First-principles data

PBEsol gives a (001) slab of Sc2NiAl4Ge2 in No. 139 (film thickness 9.3 Å) a density of states within about 0.2 eV of the Fermi level of 0.575 states/eV per atom.
HSE06 gives a (11-20) slab of La2CuSi in No. 160 (film thickness 8.4 Å) a density of states within about 0.2 eV of the Fermi level of 0.559 states/eV per atom.
optB88-vdW predicts that MnAu2Sn6 in No. 71 has a density of states within about 0.2 eV of the Fermi level of 0.529 states/eV per atom, a spin polarisation near the Fermi level of -13.58 % and a largest spin moment on one atom of 2.906 μB.
HSE06 gives a (010) slab of Y3GaSe2 in No. 71 (film thickness 14.4 Å) a density of states within about 0.2 eV of the Fermi level of 0.196 states/eV per atom.